| crystal | symmetry | system | theory | result |
|---|---|---|---|---|
| RbCdGe | P2_1/c, No. 14 | (100)-oriented surface | DFT-r2SCAN | work function 2.13 eV |
| Hf2AlSi2 | Immm, No. 71 | - | DFT-r2SCAN | bulk modulus 148 GPa |
| NaGaP | C2/m, No. 12 | - | DFT-r2SCAN | net moment 0.00 μB per atom |
| LaNi2Ga5 | Immm, No. 71 | - | DFT-r2SCAN | volume 16.8 Å³ per atom |
| AgBi24Te23Se24 | P1, No. 1 | - | r2SCAN+rVV10 | energy of formation -0.27 eV per atom |
| ordered TiGe0.125Si0.875 | P-1, No. 2 | - | DFT-r2SCAN | volume 14.9 Å³ per atom |
| ScHf5N5 | C2/m, No. 12 | - | DFT-r2SCAN | net moment 0.00 μB per atom |
| Hf2AlB | P6_3/mmc, No. 194 | - | DFT-r2SCAN | density 9.16 g/cm³; energy above competing phases 256 meV/atom; cohesive energy 6.03 eV/atom; states at Fermi level 0.58 per eV per atom |